Crystal, Symmetry, Case, Theory, Remark, Result
ZnGaSbS, R3m, -, PET-OMat-S (machine-learned potential), -, Voigt–Reuss–Hill shear modulus 28.38 GPa; Young's modulus E in the Hill approximation 71.36 GPa; elastic constant C11 89.50 GPa; elastic constant C12 30.74 GPa; elastic constant C13 23.32 GPa; elastic constant C33 107.8 GPa
BaY2Hg4, Immm, -, SevenNet-l3i5 (machine-learned potential), -, Voigt–Reuss–Hill shear modulus 12.97 GPa; Young's modulus E in the Hill approximation 35.21 GPa; Poisson's ratio (Hill) 0.357; v_L (polycrystal) 2.566 km s⁻¹; transverse elastic wave velocity in the polycrystal 1.208 km s⁻¹; θ_D from elastic constants 130.5 K
MnCoZrSi2, I-4m2, -, DFT-r2SCAN, doubtful, Voigt–Reuss–Hill shear modulus 85.52 GPa; Young's modulus E in the Hill approximation 216.9 GPa; elastic constant C11 240.7 GPa; elastic constant C12 107.8 GPa; elastic constant C13 109.8 GPa; elastic constant C33 269.1 GPa
CsNaInBi, R3m, -, PET-OMat-S (machine-learned potential), -, Voigt–Reuss–Hill shear modulus 4.84 GPa; Young's modulus E in the Hill approximation 12.63 GPa; elastic constant C11 20.04 GPa; elastic constant C12 12.04 GPa; elastic constant C13 4.30 GPa; elastic constant C33 17.18 GPa
Hf2Sn2S7Se, P3m1, -, PET-OMAD-S+D3(BJ) (machine-learned potential), -, Voigt–Reuss–Hill shear modulus 29.76 GPa; Young's modulus E in the Hill approximation 73.65 GPa; elastic constant C11 136.9 GPa; elastic constant C12 32.75 GPa; elastic constant C13 18.29 GPa; elastic constant C33 54.31 GPa
MoCoGe, Pnma, -, PET-OMat-S (machine-learned potential), -, Voigt–Reuss–Hill shear modulus 96.77 GPa; Young's modulus E in the Hill approximation 252.0 GPa; Poisson's ratio (Hill) 0.302; v_L (polycrystal) 6.037 km s⁻¹; transverse elastic wave velocity in the polycrystal 3.217 km s⁻¹; θ_D from elastic constants 449.7 K
Fe2Co3Pt2Ni, Amm2, -, EAM (force field), doubtful: it relaxed to a cell whose proportions differ from the given one's by over 8%, Voigt–Reuss–Hill shear modulus 73.82 GPa; Young's modulus E in the Hill approximation 199.7 GPa; Poisson's ratio (Hill) 0.352; v_L (polycrystal) 4.947 km s⁻¹; transverse elastic wave velocity in the polycrystal 2.362 km s⁻¹; θ_D from elastic constants 349.7 K
silicon monotelluride, Cmc2_1, initial space group Cmc21, vdW-DF, -, Voigt–Reuss–Hill shear modulus 16.52 GPa; Young's modulus E in the Hill approximation 41.94 GPa; Poisson's ratio (Hill) 0.269
Sr2CoNbO6, Fm-3m, -, PET-OMat-S (machine-learned potential), -, Voigt–Reuss–Hill shear modulus 90.76 GPa; Young's modulus E in the Hill approximation 227.7 GPa; elastic constant C11 273.7 GPa; elastic constant C12 94.98 GPa; elastic constant C44 91.71 GPa; Poisson's ratio (Hill) 0.254
LiRhSi2O6, R3, -, CHGNet 0.3.0 (machine-learned potential), -, Voigt–Reuss–Hill shear modulus 87.95 GPa; Young's modulus E in the Hill approximation 228.1 GPa; elastic constant C11 345.8 GPa; elastic constant C12 143.9 GPa; elastic constant C13 100.1 GPa; elastic constant C33 310.6 GPa
SnGe3Si6, Imm2, -, DFT-PBEsol, -, Voigt–Reuss–Hill shear modulus 49.20 GPa; Young's modulus E in the Hill approximation 122.3 GPa; Poisson's ratio (Hill) 0.243; empirically estimated Vickers hardness 7.430 GPa; v_L (polycrystal) 6.164 km s⁻¹; transverse elastic wave velocity in the polycrystal 3.593 km s⁻¹
BaCdBiF, P4/nmm, -, vdW-DF-C09, -, Voigt–Reuss–Hill shear modulus 16.50 GPa; Young's modulus E in the Hill approximation 43.94 GPa; elastic constant C11 90.94 GPa; elastic constant C12 25.64 GPa; elastic constant C13 34.10 GPa